formula, case, method, remark, result
step NH3* + Cl* → NH2* + HCl* on Mo(110) with a preadsorbed Cl coverage of 5.3 nm⁻², periodic surface cell of 1.12 square nanometres, rev-vdW-DF2, this method missed its lab check on clean surfaces' barriers; an adsorbed state may be short-lived, "Ea of the reverse step, with the products adsorbed apart as the reference 0.24 eV"
the reaction SiH4* → SiH3* + H* on Ru(0001) precovered with 2.5 acac per nm², "1.59 nm² cell, acac: acetylacetonate", optB88-vdW//rev-vdW-DF2, the same calculation in rev-vdW-DF2 missed its lab check on clean surfaces' barriers, "Ea of the reverse step, with the products adsorbed apart as the reference 0.52 eV; transition-state energy relative to the gas-phase reactant -2.14 eV"